First-principles data

Within DFT-PBEsol, a Ti dopant on a Si site (Ti_Si) in Ni₂SiO₄ spinel (substitution level 1/4) is found to have a substitution energy of -1.0 eV. Within MS0, Na substituting for Pt in half-Heusler TiPtGe (F-43m) (1 in 8) (remark: doubtful: it includes the strain energy of another functional's geometry) is found to have a substitution energy of 7.2 eV. Within DFT-HSE06, a Sn dopant on a Ge site (Sn_Ge) (next to 1 Ge, 3 Pd and 5 Zr) in Zr₂PdGe₂ (C2/m, No. 12) (substitution level 1/12) is found to have a substitution energy of 1.0 eV. A Mn dopant on a Sb site (Mn_Sb) in α-Sb₂Te₃ (substitution level 1/14) was studied in r2SCAN+rVV10, where its substitution energy equals -0.7 eV. A Co dopant on a Mn site (Co_Mn) in MnPd₃Al₄ (P4/mmm, No. 123) (substitution level 1/4) was studied in DFT-PBEsol, where its substitution energy equals -0.8 eV. Within DFT-r2SCAN, a Mo dopant on a W site (Mo_W) in TiWP₂ (P3̄m1, No. 164) (substitution level 1/9) is found to have a substitution energy of -0.5 eV. Within DFT-HSE06, a P dopant on a Se site (P_Se) in Ga₂Se₂Te (I4₁md, No. 109) (substitution level 1/12) is found to have a substitution energy of 2.0 eV. Within DFT-HSE06, C substituting for P (site 2 of 3) in In6P5As (P-4m2) (1 in 10) (remark: doubtful: it includes the strain energy of another functional's geometry) is found to have a substitution energy of 4.0 eV. A Ge dopant on a Cu site (Ge_Cu) in LaCuO₃ (R3̄c, No. 167) (substitution level 1/8) was studied in PET-MAD-S 1.6 (machine-learned potential), where its substitution energy equals -3.4 eV. A Pt dopant on a Cu site (Pt_Cu) (site 2 of 2) in SrCu (P6₃/mmc, No. 194) (substitution level 1/16) was studied in rev-vdW-DF2 (remark: doubtful: it includes the strain energy of another functional's geometry), where its substitution energy equals -1.4 eV. Within r2SCAN+SOC, a Ga dopant on an Al site (Ga_Al) in Hf₂PtAl₂ (P4/mbm, No. 127) (substitution level 1/16) (remark: doubtful: it includes the strain energy of another functional's geometry) is found to have a substitution energy of -0.1 eV. A Ti dopant on a Hf site (Ti_Hf) in LaHf₂Pd₉ (P4/mmm, No. 123) (substitution level 1/4) was studied in PET-OMat-S (machine-learned potential), where its substitution energy equals 1.0 eV.